Within r²SCAN+rVV10, ScPO4(100)/Ca2SnO4(010) is found to have a work of separation of 2.18 J/m², a shortest distance across of 2.07 Å and an interface dipole of 2.51 eV.
SrNbO3(010)/NbRh3(100) was studied in r²SCAN+rVV10, where its work of separation equals 3.76 J/m², its shortest distance across equals 2.09 Å and its contact potential equals -3.05 eV.
AlN(10-10)/cubic BN(111)B, coincidence cell 3 was studied in r²SCAN+rVV10, where its work of separation equals 3.37 J/m², its shortest distance across equals 1.42 Å and its interface dipole equals -1.49 eV.
hexagonal Co(0001)/α-W(100), coincidence cell 4 was studied in r²SCAN+rVV10, where its work of separation equals 4.94 J/m², its shortest distance across equals 2.49 Å and its contact potential equals 0.492 eV.
P-3m1 HfS2(0001) on R-3c Al2O3(0001) was studied in r²SCAN+rVV10, where its work of separation equals 0.442 J/m², its shortest distance across equals 2.63 Å and its interface dipole equals -0.290 eV.
Within r²SCAN+rVV10, HfSiO4(101)/CdTe(110) is found to have a work of separation of 0.444 J/m², a shortest distance across of 2.37 Å and an interface dipole of -0.358 eV.
Within r²SCAN+rVV10, Fm-3m BaSe(100) on P63/m LaBr3(11-20) is found to have a work of separation of 0.191 J/m², a shortest distance across of 3.48 Å and an interface dipole of -0.0470 eV.
Within r²SCAN+rVV10, LaNi2(111)/AlSb(100), coincidence cell 4 (remark: this method failed a lab check: work of separation) is found to have a work of separation of 2.35 J/m².
Within r²SCAN+rVV10, Cmcm SrSn(010) on R-3 BaSnF6(01-12), fit 2 (remark: this method failed a lab check: work of separation) is found to have a work of separation of 1.64 J/m².
Within r²SCAN+rVV10, the Ru(0001)/In2O3(01−12) (corundum structure) interface (remark: this method failed a lab check: a work of adhesion's change between two substrates) is found to have a work of separation of 2.29 J/m², a work of adhesion (at most twice the metal's surface energy) of 2.29 J/m² and a contact angle of 107 degrees.
ZrRh3(110)/ZnV2O6(001) was studied in r²SCAN+rVV10 (remark: this method failed a lab check: work of separation), where its work of separation equals 1.86 J/m².
Within r²SCAN+rVV10, YAlO3(100)/Rh2O3(001) is found to have a work of separation of 3.30 J/m², a shortest distance across of 1.86 Å and an interface dipole of -1.20 eV.
Within r²SCAN+rVV10, Ca2GeO4(100)/InGaN2(110) [wurtzite (10-10)] is found to have a work of separation of 1.85 J/m², a shortest distance across of 2.04 Å and an interface dipole of -2.24 eV.
P-3m1 SnS2(0001) on P21/c As2S3(010) was studied in r²SCAN+rVV10, where its work of separation equals 0.220 J/m², its shortest distance across equals 3.24 Å and its interface dipole equals 0.0163 eV.
P63/mmc Na3Sb(0001) on Fd-3m Ge(111) was studied in r²SCAN+rVV10, where its work of separation equals 0.894 J/m², its shortest distance across equals 2.76 Å and its interface dipole equals -2.71 eV.
NaCl(100)/ScF3(100) was studied in r²SCAN+rVV10, where its work of separation equals 0.420 J/m², its shortest distance across equals 2.25 Å and its interface dipole equals -1.98 eV.
Within r²SCAN+rVV10, NbRu(111)/AlGaN2(100) [wurtzite (11-20)] (remark: this method failed a lab check: work of separation) is found to have a work of separation of 3.58 J/m².
P63/mmc Ti3AlC2(0001) on P63/mmc C(0001), fit 2 was studied in r²SCAN+rVV10, where its work of separation equals 2.18 J/m², its shortest distance across equals 2.20 Å and its contact potential equals 0.217 eV.
Fd-3m Ge(110) on I-42d ZnCN2(110) was studied in r²SCAN+rVV10, where its work of separation equals 0.831 J/m², its shortest distance across equals 2.01 Å and its interface dipole equals -0.399 eV.
SrF2(110)/SrCN2(01-12), coincidence cell 2 was studied in r²SCAN+rVV10, where its work of separation equals 0.600 J/m², its shortest distance across equals 2.61 Å and its interface dipole equals -0.929 eV.
Within r²SCAN+rVV10, ThSe(100)/ThP(100) is found to have a work of separation of 1.93 J/m², a shortest distance across of 2.95 Å and a contact potential of -0.193 eV.
Within r²SCAN+rVV10, CaSO4(010)/Zn3Mo2O9(10-2) is found to have a work of separation of 0.470 J/m², a shortest distance across of 1.96 Å and an interface dipole of 0.00959 eV.
Within r²SCAN+rVV10, Fm-3m CaF2(111) on Pmn21 Ag3PS4(010) is found to have a work of separation of 0.323 J/m², a shortest distance across of 2.70 Å and an interface dipole of -0.320 eV.
Within r²SCAN+rVV10, PbF4(001)/CaPtF6(11-20) is found to have a work of separation of 0.514 J/m², a shortest distance across of 2.23 Å and an interface dipole of 0.600 eV.